Calculations on bis(cyclopentadienyl)dimethylhafnium adsorbed on a full inhibitor layer of acetic acid (bound by AcOH + OH* → C2H3O2* + H2O; 3.4 per nm²), less one molecule per cell, on a-SiO2 with an OH site density of 4.1 sites/nm² (supercell area of 1.45 nm²) with r2SCAN+rVV10 (remark: one patch of a glass that a learned potential made; the slab has a lower form) yield a minimum H(molecule)–O(surface) distance of 2.41 Å, a Hf height of the precursor above the pristine layer's top heavy atom of 0.5 Å and a net Bader charge on the adsorbed molecule of 0.01 e.